DFT results

amorphous InGaZnO4, O atom (of those within 4 Å) whose 1s level changes most at an O vacancy (charge +2) / LAK with a full core hole on r2SCAN geometries (remark: such values missed their lab check; a learned potential made the glass; some sites include a lasting rearrangement of the glass) / mean O K-edge absorption onset over the 11 sites bonded to 1 In, 1 Ga and 2 Zn (cross-section threshold 0.25 Mb, 1 eV broadening, calibrated to the measured ZnO peak): 532.09 eV / centre of gravity of the oxygen K-edge absorption spectrum over 528–548 eV, with 1 eV broadening and calibration to the measured peak of ZnO, averaged across 71 sites: 538.41 eV / lowest O K-edge XAS centroid among 71 sites (528–548 eV window, 1 eV broadening, aligned to the experimental peak of ZnO): 537.91 eV / max E_centroid across 71 sites for O K-edge XAS (528–548 eV, 1 eV broadening, calibrated on the measured ZnO peak): 539.00 eV / 1σ(E_centroid) for O K-edge XAS over 71 sites: 0.26 eV